formula & case & method & remark & bond length O-Si [Å] & bond length O-W (to the adsorbate) [Å] \\
\hline
α-cristobalite SiO₂ (101) with silanol number αOH = 4.9 nm⁻² (single silanols) & surface O atom (bonded to Si, and to W of the adsorbate; 0.1 Å above the adsorbate-free surface's top heavy atom) beside the adsorbed product of the step O-WF5* + NH3 → O-WF4(NH2)* + HF (earlier: WF6 binds at O-H and loses F as HF), adsorption density 0.61 nm⁻² & r²SCAN+rVV10 & the product may have lower forms & 1.65 & 1.83 \\